DFT (r2SCAN) predicts that TlNiGaF6 [P312] has a largest spin moment on one atom of 1.756 μB.
PBEsol+SOC gives Zn-site Cu in BeZnS2 [I-42d] (1 in 8) a largest spin moment on one atom of 0.301 μB and a largest orbital moment on one atom, in size of 0.038 μB.